DFT results

* chalcopyrite copper gallium ditelluride, Sb substituting for Cu, 1 in 8: DFT (r2SCAN) (remark: doubtful) energy of substitution 3.4 eV
* β-magnesium molybdate, Zn substituting for Mo (site 2 of 2), 1 in 4: DFT (PBEsol) (remark: doubtful: the cell isn't fully relaxed) energy of substitution 10.9 eV
* SrMg4AgZn2 (R-3m), Au substituting for Ag, 1 in 4: r²SCAN+D3(BJ)-ATM energy of substitution -1.0 eV
* ZrTiSn2Se8 (zirconium titanium tin selenide) (P3m1), Pb substituting for Sn (site 2 of 2), 1 in 6: HSE06+D3(BJ) (remark: doubtful: it includes the strain energy of another functional's geometry) energy of substitution 1.3 eV
* Sc4As2SeS (P2/m), Br substituting for S, 1 in 4: PET-OMat-S (machine-learned potential) energy of substitution 1.5 eV
* TiMoC (R3m), B substituting for C (site 2 of 2), 1 in 8: MS-B86bl energy of substitution 0.6 eV
* Sc2GeSe4 (I41/amd), Al substituting for Ge, 1 in 4: hybrid DFT (HSE06) (remark: doubtful: it includes the strain energy of another functional's geometry) energy of substitution -1.1 eV
* ZrPt2S3Se3 (P3m1), Cl substituting for Se (site 2 of 3), 1 in 12: BEEF-vdW (remark: doubtful: it relaxed to a cell whose proportions differ from the given one's by over 8%) energy of substitution 0.6 eV